| Formula | Space group | System | Theory | Remark | Result | measured |
|---|---|---|---|---|---|---|
| Sb8S9(0001) surface | R-3m, rhombohedral | Sb termination above Sb | r2SCAN+rVV10 | - | work function 4.7 eV | - |
| Mg3Si6P8 | P4332, cubic | P vacancy defect (VP), Wyckoff 24e, x = 0.11, y = 0.14, z = 0.38 | r2SCAN with HSE06 band edges | further charges may be stable | unpaired electrons (charge +1) 0.00; unpaired electrons (charge 0) 1; unpaired electrons (charge -1) 0.00 | - |
| BaMgC2O6 | R-3, rhombohedral | H interstitial defect (H_i) | DD-RSH-CAM | - | transition level above valence band (+1/-1) 5.09 eV; transition level below conduction band (+1/-1) 3.94 eV | - |
| W17O47 | P2/m, monoclinic | - | r2SCAN+U | - | magnetisation 0.023 T; spin polarisation at Fermi level 7 % | - |
| wolframite-type MoMgO4 | P2/c, monoclinic | Mo vacancy defect (VMo) | r2SCAN with HSE06 band edges | - | transition level above valence band (-1/-2) 2.80 eV; transition level below conduction band (-1/-2) 1.15 eV; transition level above valence band (-2/-3) 3.42 eV; transition level below conduction band (-2/-3) 0.52 eV; transition level above valence band (-3/-6) 3.84 eV; transition level below conduction band (-3/-6) 0.11 eV | - |
| columbite TiO2(110) surface | - | O termination above Ti, from the bulk band edges | r²SCAN | - | electron affinity 4.3 eV | TiO2 (phase not stated): electron affinity 4.8 eV (single crystal, (110) face, derived from measured work function minus bulk Fermi level depth, UPS and conductivity) |
| Zn7P10 | Fdd2, orthorhombic | Zn vacancy defect (VZn), Wyck. 16b, frac. coords. 0.11 0.29 0.67 | r2SCAN with HSE06 band edges | further charges may be stable | emission width at 300 K (electron capture at charge -1) 0.34 eV | - |
| WInO4(331) surface | Cmmm, orthorhombic | O termination above InWO2, from the bulk band edges | HSE | - | electron affinity 4.6 eV | - |
| monoclinic HfO2 | P21/c, monoclinic | substitutional Al impurity at the Hf site (AlHf) | HSE | - | transition level above valence band (+1/-1) 1.14 eV; transition level below conduction band (+1/-1) 4.57 eV | - |
| NaCl-type TmAs | - | neutral As vacancy defect (VAs), at the As-rich extreme | r²SCAN | - | formation energy 3.8 eV | - |
| WO(SO4)2 | P21/c | - | r2SCAN+rVV10 | - | energy above hull 0.0 meV/atom; cohesive energy 4.94 eV/atom; density 4.04 g/cm³; formation energy with spin-orbit coupling -1.588 eV/atom | - |
| Rb2Se3(110) surface | Cmc21, orthorhombic | Rb termination above Se and Se, from the bulk band edges | HSE | - | ionization energy 4.4 eV | - |
| SrNb2O4 | Pbcm | Cl on O's site, site 4d at 0.49 0.65 0.25, in the growth that favours it most | r2SCAN with HSE06 band edges | further charges may be stable | formation energy with Fermi level in mid gap 2.59 eV | - |
| Ir2CaP2 | P3221, trigonal | substitutional C impurity at the P site (CP) | r2SCAN with HSE06 band edges | - | transition level above valence band (+1/-1) 0.38 eV; transition level below conduction band (+1/-1) 0.34 eV | - |
| ThRhGa | P-62m | dilute Si solute | r²SCAN | it replaces Ga; with a chemical potential of -0.87 eV for the replaced atom | heat of solution from its element -1.05 eV | - |
| InP | - | vacancy–S defect pair (VIn–SP) | HSE | S_P–v_In can rearrange into a lower defect; v_In can rearrange into a lower defect | binding energy (positive if they attract) (S_P(+1) + v_In(-1) → S_P–v_In(0)) 0.95 eV; binding energy (positive if they attract) (S_P(+1) + v_In(-2) → S_P–v_In(-1)) 1.19 eV; binding energy (positive if they attract) (S_P(+1) + v_In(-3) → S_P–v_In(-2)) 1.41 eV | - |
| Rh4Zn2AlSn | P4/mmm | (100) surface, ending in Rh2ZnAl over Rh2ZnSn | r²SCAN | - | work function 4.7 eV | - |
| Ag2ZnSiSe4 | I-4 | N on Se's site, in the growth that favours it most | r2SCAN with HSE06 band edges | - | formation energy with Fermi level in mid gap 2.59 eV | - |
| ordered GeSe0.75S0.25 | P-1, triclinic | substitutional Zr impurity at the Ge site (ZrGe), crystallographic site 2i, (x, y, z) = (0.24, 0.62, 0.62) | r2SCAN+rVV10 with HSE06 band edges | further charges may be stable | transition level above valence band (+2/+1) 0.55 eV; transition level below conduction band (+2/+1) 0.90 eV | - |
| Cu2Sr3O5(112) surface | Immm, orthorhombic | Cu termination above O, from the bulk band edges | HSE | - | electron affinity 2.8 eV | - |
| ZnTe | - | vacancy–P defect pair (VZn–PTe) | HSE | P_Te–v_Zn can rearrange into a lower defect | metastable transition level above valence band (0/-1) 0.21 eV; metastable transition level below conduction band (0/-1) 2.02 eV | - |
| Sn2Sb2Te5 | P-3m1, trigonal | - | r2SCAN+rVV10 | - | layer electron affinity 4.84 eV; layer thickness between outermost nuclei 15.14 Å; layer strain when freed -0.5 %; layer spacing in the crystal 18.01 Å; shortest contact between layers 3.92 Å | - |
| CaN6(001) surface | Fddd, orthorhombic | half a plane of N termination above Ca | r²SCAN | - | surface energy 0.3 J/m2 | - |
| GaNiTa(110) surface | F-43m, cubic | half a plane of GaNiTa termination above GaNiTa, from the bulk band edges | r²SCAN | - | electron affinity 4.0 eV | - |